Li3PO4 in P-3m1
functional: r2SCAN+D3(BJ)
mean electron mass: 0.66 m_e